- amorphous SiO2 film surface with an areal OH density of 4.1/nm², bis(N,N'-diisopropylacetamidinato)cobalt adsorbed on a full inhibitor layer of (dimethylamino)trimethylsilane (bound by SiMe3(NMe2) + H* → SiC3H9* + C2H7N; 2.8 per nm²), less one molecule per cell,, 1.45 nm² cell: rev-vdW-DF2//r²SCAN+rVV10 (remark: not checked against measurements; one patch of a glass that a learned potential made; the slab has a lower form) adsorption energy of the intact molecule, negative when bound -0.75 eV
- bare W(110), (cyclopentadienyl)tris(dimethylamido)hafnium adsorbed on a full inhibitor layer of butyltrihydroxysilane (bound by Si(nBu)(OH)3 → SiC4H11O3* + ½ H2; 5.4 per nm²), less one molecule per cell,, 1.48 nm² cell: r²SCAN+rVV10 (remark: not checked against measurements; the reference layer relaxed to a lower form) adsorption energy of the intact molecule, negative when bound -0.75 eV
- bare TiN(100), tricarbonyl(trimethylenemethane)ruthenium adsorbed on a full inhibitor layer of butylsilane (bound by SiH3(nBu) → SiC4H11* + ½ H2; 5.6 per nm²), 1.78 nm² cell: optB88-vdW//r²SCAN+rVV10 (remark: not checked against measurements; its electronic state is in doubt) adsorption energy of the intact molecule, negative when bound -0.42 eV
- clean Cu(111), bis(ethylcyclopentadienyl)ruthenium adsorbed on a full inhibitor layer of 1-hexene (bound by BuCHCH2 → C6H11* + ½ H2; 2.7 per nm²), less one molecule per cell,, 1.48 nm² cell: rev-vdW-DF2//r²SCAN+rVV10 (remark: not checked against measurements; the inhibitors move aside, over an unknown barrier) adsorption energy of the intact molecule, negative when bound -1.04 eV
- amorphous HfO2 with 6.7 F per nm², MoCl5 adsorbed on a full inhibitor layer of (dimethylamino)trimethylsilane (bound by SiMe3(NMe2) + F* → C2H6N* + SiC3H9F; 2.5 per nm²), 1.19 nm² cell: optB88-vdW//r²SCAN+rVV10 (remark: not checked against measurements; one patch of a glass that a learned potential made; the slab has a lower form) adsorption energy of the intact molecule, negative when bound -1.07 eV
- bare Ru(0001), HfCl4 adsorbed on a full inhibitor layer of octylphosphonic acid (bound by OctPO3H2 → PC8H18O3* + ½ H2; 5.7 per nm²), less one molecule per cell,, 1.57 nm² cell: optB88-vdW//r²SCAN+rVV10 (remark: not checked against measurements; the adsorbed precursor has a lower state, perhaps behind a barrier; the reference layer relaxed to a lower form) adsorption energy of the intact molecule, negative when bound -0.74 eV
- bare Mo(110), (1,3-cyclohexadiene)(p-cymene)ruthenium adsorbed, 1.12 nm² cell: r²SCAN+rVV10 (remark: crowded by its periodic images; the adsorbed molecule has a nearly broken bond) adsorption energy of the intact molecule, negative when bound -5.40 eV
- amorphous WO3 with 4.1 OH per nm² (a model of tungsten's native oxide), carrying the product of O-H* + Mo(MeCp)(CO)2(NO) → O-Mo(CO)2(NO)* + MeCpH, H2 adsorbed, 1.46 nm² cell: HSE06-D3(BJ)//r²SCAN+rVV10 (remark: not checked against measurements; includes a rearrangement of the surface; one patch of a glass that a learned potential made; the precursor's own reaction is doubtful) adsorption energy of the intact molecule, negative when bound -0.41 eV
- amorphous Al2O3 with 7.2 × 10¹⁴ F atoms/cm², HfCl4 adsorbed on a full inhibitor layer of aniline (bound by aniline → aniline*; 0.9 per nm²), 1.11 nm² cell: ωB97M-V//r²SCAN+rVV10 (remark: not checked against measurements; one patch of a glass that a learned potential made; the slab has a lower form) adsorption energy of the intact molecule, negative when bound -1.55 eV
- β-Si3N4(0001) surface terminated with 6.0 Si-H and 6.0 NH groups per nm², MoF6 adsorbed, 1.50 nm² cell: HSE06-D3(BJ)//r²SCAN+rVV10 (remark: not checked against measurements; includes a rearrangement of the surface; the adsorbed molecule has a nearly broken bond) adsorption energy of the intact molecule, negative when bound -2.64 eV
- bare CoSi2(111), ending in a Si-Co-Si trilayer, aniline adsorbed, 1.10 nm² cell: r²SCAN+rVV10 (remark: not checked against measurements) adsorption energy of the intact molecule, negative when bound -1.30 eV